DFT results

## gaseous RuEt(CO), name: carbonyl(ethyl)ruthenium
CCSD(T)//ωB97X-D3(BJ) results
remark: not checked against measurements
ionisation energy (vertical): 7.34 eV
VEA: 1.05 eV

## H-terminated 4H-SiC(000-1) with bilayer steps, reaction H* + H* → H2(g) (recombinative desorption) at two neighbouring atoms of a step's edge (Si-H and Si-H), periodic surface cell, 2.62 nm²
RPBE//r²SCAN+rVV10 results
remark: r2SCAN+rVV10 missed its lab check on barriers; a spin crossing wasn't calculated
forward reaction barrier, Ea,fwd: 2.91 eV
reverse reaction barrier relative to the adsorbed product state: 0.10 eV
energetic span δE, max(Ej − Ei) with state j after state i, desorption included: 2.91 eV

## P42/nmc tetragonal Hf0.5Zr0.5O2, Sr on 3.12% of cation sites, compensating O vacancies on 1.56% of O sites, in-plane lattice fixed to the polar phase's (111) plane at +2% biaxial strain, most stable orientation of this phase, one Zr16Hf15SrO63 special quasirandom structure
LDA results
remark: not checked against measurements; the tetragonal cell is distorted, and is tetragonal only on average
smallest pseudocubic lattice constant: 5.063 Å
median of the three pseudocubic lattice parameters: 5.069 Å
longest pseudocubic lattice constant: 5.155 Å

## elementary step SiHI* + * → SiI* + H* on tetragonal WSi2(112) with Si termination
optB88-vdW//rev-vdW-DF2 results
remark: the same calculation in rev-vdW-DF2 missed its lab check; the barrier may be too low, as DFT didn't follow the whole path
ETS − EIS, with the adsorbed reactant as initial state: 0.61 eV

## HfAl2O5 in non-crystalline form, reaction Hf-O + H2O → Hf-OH + H-O of one molecule with one Hf-O bond, one 2.07 Å bond, chosen for its low-lying saddle point, between the attacked Hf (bonded to 7 O) and the leaving O (bonded to 2 Al and 1 Hf, at 103° and 104° to the bond)
transition-state theory on r²SCAN+rVV10 results
remark: not checked against measurements; a learned potential made the glass; other bonds change too; may be several orders of magnitude too high; the search is unsure in glasses with a metal; the attacked bond doesn't fully break; no tunnelling or back reaction
log₁₀ of the elementary-step rate constant in s⁻¹ once the molecule has reached the bond, at 25 °C: 7.5

## polar orthorhombic (Pca21) ZrO2 with Lu on 3.12% of the cation sites and Ta on 3.12% of the cation sites, σ = 0, one Zr30LuTaO64 SQS supercell, coherent polarization reversal with polar/spacer layer exchange
HSE06 on r²SCAN+rVV10 geometries results
remark: the band's highest image may be no saddle; another path to the same state is lower
calculated bandgap energy (at the transition state): 5.88 eV

## gallium nitride, cobalt interstitial, lowest-energy configuration for each charge state
HSE06 results
remark: not checked against measurements
formation energy change ΔE_form at the VBM for defect charge +1 and a -1.5% hydrostatic change in cell volume: 183 meV
formation energy change ΔE_form at the VBM for defect charge +1 and a +1.5% hydrostatic change in cell volume: -176 meV
change in defect formation energy at -2% biaxial strain in the (001) plane for charge state +1, with the Fermi level at the VBM: 541 meV
change in defect formation energy at +2% biaxial strain in the (001) plane for charge state +1, with the Fermi level at the VBM: -359 meV
formation energy relative to the unstrained crystal at -1% strain under [100] uniaxial stress, charge +1, Fermi energy at the valence band edge: 124 meV
formation energy relative to the unstrained crystal at +1% strain under [100] uniaxial stress, charge +1, Fermi energy at the valence band edge: -52 meV

## m-HfO2 (-101) slab in vacuum (P21/c, 6 cation layers), no adsorbates
one-shot HSE06 on r²SCAN+rVV10 orbitals and geometries results
remark: not checked against measurements
specific surface energy (mean of both faces): 1.45 J m⁻²
relative energy with the bulk monoclinic (P21/c) phase set to zero: 522.5 meV per cation

## *CH2NH → *CHNH + *H on the Si/Ti-terminated Ti5Si3(0001) facet
RPBE//rev-vdW-DF2 results
remark: its magnetic state may differ from rev-vdW-DF2's; the program warned about an electronic state
ETS − EIS, with the adsorbed reactant as initial state: 0.52 eV

## Ni at the coincidence interface of Ir(111) with Ti-terminated TiN(111), one solute atom per 1.02 nm², matched at 16:13 surface cells, rotated by 13.9°, TiN strained by 0.8% and 0.8%
RPBE results
remark: the same calculation in r2SCAN missed its lab check; an idealized interface, with no sites tried inside the TiN; the conductor would break within itself first
Δ(2γ_int) per solute atom in the Rice-Wang model, solute on the Ir fracture surface (negative = embrittling): 0.02 eV

## clean CoSi2(111) surface with Si–Co–Si trilayer termination, surface Si atom (bonded to 3 Co and 3 Si, and to Al of the adsorbate; level with the adsorbate-free surface's top heavy atom) beside intact adsorbed AlEt3, adsorption density 0.91 nm⁻²
r²SCAN on r²SCAN+rVV10 geometries results
remark: at best metastable, as a reacted form is lower
Q_Bader of Si (ground state): 0.21 e
Bader charge on Si in the core-hole state, including the charge of the hole: -0.68 e

## P42/nmc tetragonal ZrO2, La on 12.5% of cation sites, compensating O vacancies on 3.12% of O sites, σ = 0, single SQS configuration, Zr28La4O62
r²SCAN+rVV10 results
Z*(La), mean: 4.24 e
Z*(Zr), mean: 5.40 e
Z*(O), mean: -2.71 e